Calculations on a Ga atom (bonded to 5 O; 3.79 Å from the defect) at an O vacancy (charge 0; the missing O was bonded to 2 Ga and 1 Zn; nearest metals Ga at 1.5 Å, Ga at 1.6 Å, Zn at 1.6 Å, Zn at 3.7 Å and Ga at 3.8 Å) in amorphous Ga-Zn oxide (Ga:Zn = 2:1) with r²SCAN (remark: such values missed their lab check; a learned potential made the glass) yield a gallium-71 quadrupolar coupling C_Q of 13.8 MHz and an EFG asymmetry parameter η of 0.47.
With r²SCAN, we obtain for a Ga atom (neighbours O at 1.83, 1.84 and 1.88 Å; H at 1.62 Å; nearest metal Ga at 3.02 Å; 1.62 Å from the defect) at an O vacancy holding one H (charge +1; as H on metal; the missing O was bonded to 1 In and 2 Ga; nearest metals Ga at 1.8 Å, In at 1.9 Å, Ga at 2.8 Å, Ga at 3.3 Å and Ga at 3.4 Å) in amorphous In-Ga-Zn oxide (In:Ga:Zn = 2:3:1) (remark: such values missed their lab check; a learned potential made the glass) a gallium-71 quadrupolar coupling C_Q of 10.8 MHz and an EFG asymmetry parameter η of 0.22.